DFT results

Compound, Symmetry, System, Functional, Remark, Result, experiment
Rb2NaLuF6, I4/m, -, DFT (PBEsol), -, Hill-averaged shear modulus GH 17.31 GPa; polycrystalline Young's modulus (Hill) 45.09 GPa; C11 61.78 GPa; C12 25.90 GPa; C13 24.35 GPa, -
monoclinic Si3Ge, "C2/m, monoclinic", -, HSE06 hybrid DFT, -, calculated bandgap 0.82 eV, -
TeSe2, C2, -2% uniaxial strain along [010], HSE06+D3, -, frequency of the lowest Γ-point optical mode (negative values denote imaginary frequencies) 97.54 1/cm, -
rhombohedral PbB2GeO6, "R-3, rhombohedral", -, B3LYP, without LO-TO splitting, highest phonon wavenumber at q = 0 (without LO–TO splitting) 1225 1/cm, -
Hf2GaP, P63/mmc, -, r2SCAN meta-GGA, -, atomic volume 19.0 Å^3/atom, -
cubic NbCo2Cu, "Fm-3m, cubic", -, HSE06 hybrid DFT, "doubtful: a missing or small moment may come from starting with too little spin, or none", C44 138.1 GPa, -
trigonal CoPdAg2In, "P3m1, trigonal", +0.8% isotropic strain within the (0001) plane, LDA (VWN), -, DOS near EF (about ±0.2 eV) 1.345 states/eV per atom; spin polarization near EF -71.82 %; largest local spin magnetic moment μ_spin 1.784 μB, -
LuNi2Ge2, Fmmm, -, SevenNet-0 (machine-learned potential), -, ω_max(Γ) of the simulation cell 275.2 1/cm, -
cubic MnGe (manganese monogermanide), "P213, cubic", under an applied pressure of 10 GPa, r2SCAN meta-GGA, -, unit-cell parameter a 4.661 Å; ρ_calc 8.367 g/cm³; average nearest-neighbor distance 2.382 Å; minimum first-shell coordination distance d_min of Ge 2.382 Å; longest Ge bond length in the first coordination shell 2.885 Å; relative volume variation -8.436 %, "MnGe (B20 (FeSi type), P213) at ambient pressure: a = 4.795 Å (X-ray powder diffraction)"
BaAl2O4, P6322, +1.8% shear strain between [1-100] and [0001], HSE06+BSE, -, refractive index n at 589 nm with electron-hole interaction 1.792, unstrained BaAl2O4 (P63): refractive index 1.683 (at 589 nm)
rhombohedral SrCaF2, "R-3m, rhombohedral", -, DFT (PBEsol), -, frequency of the lowest Γ-point optical mode (negative values denote imaginary frequencies) 114.5 1/cm, -
monoclinic Cs3KAu2AsP, "Pm, monoclinic", +1% isotropic strain within the (001) plane, DFT (PBEsol), -, atomic volume 33.2 Å^3/atom, -
GaAl4As5, R3m, -, PET-OMAD-S+D3(BJ) (machine-learned potential), -, frequency of the lowest Γ-point optical mode (negative values denote imaginary frequencies) 44.18 1/cm; directionally averaged lattice thermal conductivity κL at 300 K 35.93 W/(m K); κph(300 K) perpendicular to the c axis 40.07 W/(m K); lattice contribution to the c-axis thermal conductivity at 300 K 27.64 W/(m K); average κL at 300 K (isotopically pure) 36.12 W/(m K), -
rhombohedral CdAl4As4S, "R3m, rhombohedral", "+1% biaxial strain parallel to (10-10), zero out-of-plane strain", HSE06 hybrid DFT, -, "calculated direct gap Eg,dir 2.244 eV", -
tetragonal Sb2Te, "P4/nmm, tetragonal", -, r2SCAN+rVV10, -, DOS near EF (about ±0.2 eV) 0.407 states/eV per atom, -
Pb2SSe, C2/m, -, DFT (PBEsol), -, Debye temperature derived from elastic moduli 216.9 K, -